First-principles data

r2SCAN + T-matrix and Boltzmann transport gives a La dopant on a C site in 3C-carborundum (defect charge +3, La in a relaxed off-site position, scattering by free carriers excluded, 1e20 defects per cm³) (remark: this method missed its lab check on dopants that give free carriers; the defect's scattering is probably a little low; may not be converged in the phonon mesh) a lattice thermal conductivity κ_L at 300 K for a boundary mean free path of 20 nm of 24.4 W m-1 K-1, a lattice thermal conductivity κ_L at 300 K for a boundary mean free path of 100 nm of 44.5 W m-1 K-1 and a lattice thermal conductivity κ_L at 300 K for a boundary mean free path of 1000 nm of 62.5 W m-1 K-1.